compound & symmetry & system & method & d$_{NN}$(Be) at the dislocation core, q = -1 [Å] & q_Löwdin(Be) at the dislocation core, defect charge q = -1 [e] & distance from the dislocation core center to the most stable site, q = -1 [Å] & excess Voronoi cell volume in the defect-free core at its preferred segregation site (charge state -1) [%] \\
\hline
GaAs & F-43m & Be on Ga's site at the perfect screw dislocation, Burgers vector 1/2⟨110⟩, line along ⟨110⟩, core structure: glide set, reconstructed with a double period, one defect per 16.0 Å of line & DFT-r2SCAN & 2.20 & 1.34 & 1.4 & 5.5 \\